Computed values

Crystal & Case & Functional & Remark & lg(r_net / s⁻¹) per site, competing pathways excluded, T = 150 °C & lg(r_net / s⁻¹) per site, competing pathways excluded, T = 250 °C & lg(r_net / s⁻¹) per site, competing pathways excluded, T = 350 °C \\
\hline
amorphous SiO2 with 4.1 OH per nm² & reaction O-[C5H13O2Si]* + Ru(EtCp)(dmpd) → O-Ru(EtCp)* + [C5H13O2Si]dmpd (Ru(EtCp)(dmpd) = (2,4-dimethylpentadienyl)(ethylcyclopentadienyl)ruthenium) at a full inhibitor layer of trimethoxy(propyl)silane (bound by Si(nPr)(OMe)3 + H* → SiC5H13O2* + CH4O; 2.8 per nm²), less one molecule per cell,, 1.45 nm² cell, gas at 10 Pa & transition-state theory on rev-vdW-DF2//r2SCAN+rVV10 & not checked against measurements; a higher saddle may lie on the way; from a constrained structure, not a true saddle; one patch of a glass that a learned potential made; the separated products may be too high; the slab has a lower form; with estimated vibrations & -28.7 & -23.4 & -20.0 \\
clean Ru(0001) & reaction [C6H17N2Si]* + Ru(C6H6)(chd) → [C6H17N2Si]Ru(C6H6)* + chd (Ru(C6H6)(chd) = (benzene)(1,3-cyclohexadiene)ruthenium) at a full inhibitor layer of bis(dimethylamino)dimethylsilane (bound by SiMe2(NMe2)2 → SiC6H17N2* + ½ H2; 1.9 per nm²), cell footprint 1.57 nm², gas pressure set to 10 Pa & transition-state theory on optB88-vdW//r2SCAN+rVV10 & not checked against measurements; from a constrained structure, not a true saddle; the true top may be higher; with estimated vibrations & -23.8 & -19.3 & -16.3 \\